Calculated properties

Task: estimate the r2SCAN meta-GGA result for Sc_Ge in zinc-blende Ge0.5Si0.5 [F-43m] (remark: this charge state isn't settled).
Answer: distance from the Sc atom to its nearest neighbour, Si (charge +1) 2.58 Å and displacement of the Sc atom from the lattice site (charge +1) 0.88 Å